Computed values

Q: What does RPBE//r2SCAN+rVV10 give for the reaction Br* + H* → HBr(g) (recombinative desorption) at two neighbouring top atoms (Ge-Br and Sn-H) on H-covered Ge(111) surface, apart from the reacting sites (slab model with a 1.25 nm² lateral cell) (remark: not checked against measurements)?
A: The ΔE to the non-interacting products (reaction energy) is 1.36 eV.

Q: What does rev-vdW-DF2 on r2SCAN+rVV10 geometries give for the reaction P-O + HBr → P-Br + H-O of one molecule with one P-O bond in BPSG oxide with atomic ratios B/Si = 3/14 and P/Si = 2/14 (simulation cell Si28B6P4O75) (lowest identified by screening such bonds) (remark: the same calculation in r2SCAN+rVV10 missed its lab check on reaction energies; the glass is a bond-switching model)?
A: The product-state energy with the free molecule plus empty glass as the zero of energy (negative = more stable) is 0.00 eV.

Q: What does optB88-vdW//rev-vdW-DF2 give for the dissociation step *Co(CH2CHCH2)(CO)3 → *Co(CO)3 + *CH2CHCH2 on the (110) facet of CoSi2 terminated by both Co and Si (remark: this method puts whole depositions too far uphill; an adsorbed state has a lower form, perhaps behind a barrier)?
A: The ΔEr (each adsorbed species calculated separately) is -2.37 eV.

Task: estimate the HSE06-D3(BJ)//r2SCAN+rVV10 result for the etch step *Zn + *OH + HI(g) → *Zn-I + H2O(g) (HI turning OH into H2O) on hexagonal wurtzite ZnO(0001) hydroxylated to 5.6 bridging OH per nm² (simulation box with 1.08 nm² in-plane area) (remark: not checked against measurements; the polar slab has an unscreened field).
Answer: energy of the separated products relative to the separated reactants -1.69 eV, ΔE on going from isolated reactants to isolated products at the preferred site among those tested -1.90 eV and energy of reaction from infinitely separated reactants to surface-bound products prior to desorption -2.79 eV

Task: estimate the rev-vdW-DF2 result for HCHO* → HCO* + H* on Rh(111) precovered with 1.3 hfac nm⁻² (1.57 nm² cell, hfac: hexafluoroacetylacetonate) (remark: not checked against measurements).
Answer: ΔEr (each adsorbed species calculated separately) -0.47 eV

Q: What does r2SCAN+rVV10//rev-vdW-DF2 give for the reaction CH3NCH* + O* → CH3NC* + OH* on Ni(111) (remark: not checked against measurements)?
A: The ΔEr (each adsorbed species calculated separately) is -0.03 eV.

Q: What does HSE06-D3(BJ)//r2SCAN+rVV10 give for the reaction Si-H* + SiH3Me → Si-SiH2Me* + H2 (ligand exchange on a hydrogen-ended surface) on hydrogen-passivated Si(100)-2×1 surface with one H bonded to each dimer Si atom (simulation box cross-sectional area: 1.18 nm2) (remark: not checked against measurements; a state may be no true minimum)?
A: The net energy change for adsorption plus surface reaction, starting from separated reactants and excluding product desorption is -0.38 eV and the desorption energy of the gas-phase product is 0.07 eV.

Q: What does RPBE//rev-vdW-DF2 give for the dissociation step *Ru(C2H5)F4 → *RuF4 + *C2H5 on the (110) facet of RuAl terminated by both Al and Ru (remark: this method puts whole depositions too far uphill)?
A: The ΔEr (each adsorbed species calculated separately) is -0.12 eV.